DFT results

| compound | symmetry | case | theory | result |
|---|---|---|---|---|
| MgCo2In | Fm-3m | - | DFT (r2SCAN) | minimum optical phonon frequency ω_min at the Γ point (imaginary modes negative) 191.3 cm^-1 |
| La3AuS6 | P-1 | -3.6% biaxial strain in the (001) plane | hybrid DFT (HSE06) | average volume per atom 25.2 Å3/atom |